Simulation summary

Task: estimate the r2SCAN+rVV10 result for AgSnSb in P4/nmm (remark: doubtful: it includes the strain energy of another functional's geometry).
Answer: E_f 0.1 eV per atom

Task: estimate the r2SCAN result for CdNa2SiSe4 in I-4.
Answer: E_f -0.9 eV per atom

Q: What does AM05 give for Sn3Mg4GeAs8 in P1 (remark: doubtful: it includes the strain energy of another functional's geometry)?
A: The E_f is -0.3 eV per atom.

Task: estimate the AM05 result for Ga4In3SbAs6 in Cm (remark: doubtful: it includes the strain energy of another functional's geometry).
Answer: E_f -0.2 eV per atom

Task: estimate the rMS-RPBEl result for La2InGa in Fm-3m.
Answer: E_f -0.6 eV per atom

Task: estimate the AM05 result for SnAuCu in I4/mmm.
Answer: E_f -0.1 eV per atom

Q: What does HSE06 give for TaAlSr2O6 in P4/mmm (remark: doubtful: it includes the strain energy of another functional's geometry)?
A: The E_f is -3.2 eV per atom.

Q: What does r2SCAN give for CuAuCaSr in Amm2?
A: The E_f is -0.5 eV per atom.

Task: estimate the SCAN+rVV10 result for MgZnCaBa in F-43m (remark: doubtful: it includes the strain energy of another functional's geometry).
Answer: E_f -0.1 eV per atom

Q: What does MS2 give for Pd3Ir in Pm-3m?
A: The E_f is 0.1 eV per atom.

Q: What does MACE-MPA-0 (machine-learned potential) give for HgCdSeTe in Pm?
A: The E_f is -0.4 eV per atom.

Q: What does HSE06 give for Mo4Nb3Ta in Pmmm?
A: The E_f is -0.2 eV per atom.